First-principles data

Formula, Symmetry, Case, expt., Method, Remark, Theoretical band gap E_g [eV]
GaNbO4, C2/m, -, -, DFT-HSE06, -, 5.22
MgCd8, I4/mmm, -, -, DFT-HSE06, -, 0.00
HgGeSb2 (110) surface, "I-42d, tetragonal", 4.5 Å film, -, r²SCAN+SOC, -, 0.50
RbTl2Tb3S6, "C2/m, monoclinic", -, -, DFT-HSE06, -, 2.35
MgPt2Ga (10-10) surface, "P63/mmc, hexagonal", 11.0 Å film, -, DFT-HSE06, -, 0.00
Cd2SnGeAs4 (100) surface, "I-42m, tetragonal", 5.9 Å film, -, DFT (LDA), -, 0.43
Sc2Ti2CBi2, "I4/mmm, tetragonal", -, -, DFT-PBEsol, -, 0.00
ordered InP0.25Sb0.75, "Cm, monoclinic", -, -, DFT (LDA), -, 0.00
Tl2SeI4 (101) surface, "I4/mmm, tetragonal", 17.6 Å film, -, DFT-PBEsol, -, 1.07
Li2CuAs, Cmcm, -, -, DFT-HSE06, doubtful, 0.48
TiPtO4, "I41md, tetragonal", -, -, DFT-PBEsol, -, 0.63
La2Ni3Si2, C2/m, "(001) surface, 17.8 Å film", -, HSE12, -, 0.00
silver gallium telluride (010) surface, "P21/c, monoclinic", 8.2 Å film, "bulk AgGaTe2 (chalcopyrite, I-42d): band gap 1.32 eV (298 K, direct)", BEEF-vdW, -, 1.28
Nb2MoGa2 (100) surface, "P4/mbm, tetragonal", 10.1 Å film, -, HISS, -, 0.00
Ti2Pd, -, "(101) surface slab, about 12 Å thick", -, DFT-r2SCAN, -, 0.00
Ca2LaRh, Cmcm, "(110) surface, 3.7 Å film", -, DFT-HSE06, -, 0.00